First-principles data

LiNbO3 [R3c], LiNbO3 structure, under uniaxial compressive stress along [10-10]
functional: r2SCAN
remark: not checked against measurements; approximate; only a few wavevectors were tested
true stress at the first instability (an elastic one): 40.6 GPa
engineering compressive strain at the first instability: 16.6 %

α-Al2O3 [R-3c], C on Al's site, charge +1, atom: O with 1 C at 1.30 Å and 1 Al at 2.01 Å, 1.3 Å from the defect
functional: r2SCAN ΔSCF
remark: such values missed their lab check
core-level O 1s binding-energy shift (relative to the perfect crystal): 2.84 eV
initial-state part of the O 1s shift (relative to the perfect crystal): 2.93 eV
final-state (screening) part of the O 1s shift (relative to the perfect crystal): -0.09 eV

amorphous Ga-Zn oxide (Ga:Zn = 5:1), Ga atom (neighbours O at 1.89, 1.93, 2.04 and 2.17 Å; H at 1.97 Å; nearest metal Ga at 2.72 Å; 1.76 Å from the defect) with the most spin in its sphere at an O vacancy holding one H (charge 0; as H on metal; the missing O was bonded to 2 Ga and 1 Zn; nearest metals Ga at 1.8 Å, Zn at 2.0 Å, Ga at 2.2 Å, Ga at 2.6 Å and Ga at 2.8 Å)
functional: HSE06 on r2SCAN geometries
remark: a learned potential made the glass; this form is never the stable one in HSE06
net s spin on the atom (in its PAW sphere): 0.104 electrons
net p spin on the atom (in its PAW sphere): 0.062 electrons
net d spin on the atom (in its PAW sphere): 0.011 electrons

amorphous InGaZnO4 (cooled at 270 K/ps), O atom (bonded to 3 In and 1 Zn; 3.87 Å from the defect) at interstitial H (charge -1; as a hydroxyl; nearest metals Zn at 2.2 Å, Zn at 2.3 Å, In at 2.5 Å, In at 2.6 Å and In at 2.7 Å)
functional: r2SCAN
remark: not checked against measurements; a learned potential made the glass; metals trap two of the electrons, and in HSE06 such forms are almost never as stable as charge +1; includes a lasting rearrangement of the glass; without the cell's charged background, about 0.2 eV higher per unit of positive charge; with the core hole its sign may differ
initial-state O 1s binding-energy shift (relative to its element's mean in the defect-free film): -0.04 eV
initial-state O 1s binding-energy shift (relative to the same atom without the defect): -0.33 eV